{"formula": "TaCrIr6", "sg": "P4/mmm", "xc": "LDA", "c13 [GPa]": 253.4, "c33 [GPa]": 591.4, "c44 [GPa]": 286.5, "highest spin magnetic moment among all atomic sites [μB]": 1.309, "magnetocrystalline anisotropy energy (positive for an easy axis) [meV per atom]": -0.210, "uniaxial magnetocrystalline anisotropy constant Ku (positive for easy axis) [MJ/m³]": -2.426}
{"formula": "CsZnP", "sg": "P-6m2", "xc": "optB88-vdW", "c13 [GPa]": 15.43, "c33 [GPa]": 67.59, "c44 [GPa]": 19.52, "νH": 0.235, "isotropic aggregate VP [km/s]": 4.117, "polycrystalline transverse sound velocity [km/s]": 2.424}
{"formula": "ZrCoNi6", "sg": "P4/mmm", "xc": "r2SCAN", "c13 [GPa]": 158.6, "c33 [GPa]": 270.9, "c44 [GPa]": 103.5, "highest spin magnetic moment among all atomic sites [μB]": 2.178, "νH": 0.322, "isotropic aggregate VP [km/s]": 5.817}
{"formula": "Nb2Mn", "sg": "I4/mmm", "xc": "HSE06", "c13 [GPa]": 142.5, "c33 [GPa]": 338.9, "c44 [GPa]": 99.49, "νH": 0.300, "isotropic aggregate VP [km/s]": 6.333, "polycrystalline transverse sound velocity [km/s]": 3.384}